[PBEsol] CoPtPdNi5 [P4/mmm]: volumetric mass density = 11.68 g/cc, avg. NN distance rNN = 2.470 Å, cell parameter a = 3.668 Å, cell length c = 6.908 Å, mean bond length between the Co site and its 12 nearest neighbours = 2.484 Å